DFT results

| Crystal | System | Method | Remark | Result |
|---|---|---|---|---|
| gas-phase reaction SnCl3(NEt2) → SnCl3 + NEt2 | - | a collision-limit estimate on PBE0-D3(BJ) | not checked against measurements | log₁₀ of the upper-bound high-pressure-limit rate coefficient in s⁻¹ at 200 °C -5.7; log₁₀ of the upper-bound high-pressure-limit rate coefficient in s⁻¹ at 300 °C -1.3; log₁₀ of the upper-bound high-pressure-limit rate coefficient in s⁻¹ at 400 °C 1.8 |
| Al2O3 on Al0.25Ga0.75N(0001) | N atom (bonded to 3 Ga at 1.87 to 1.98 Å and 1 Al at 1.94 Å; 3.2 Å from the defect's centre; 6.1 Å into the Al0.25Ga0.75N from the interface at the N face (000-1) of Al0.25Ga0.75N) at an N vacancy (charge +3; 6.1 Å into the Al0.25Ga0.75N from the interface at the N face (000-1) of Al0.25Ga0.75N) in a stack | HSE06 ΔSCF | atoms' shifts narrowly missed their lab check; one small model of the interface; the glass has partly ordered | N 1s core-level shift (CLS) from the mean binding energy inside the Al0.25Ga0.75N in the absence of the defect 1.39 eV |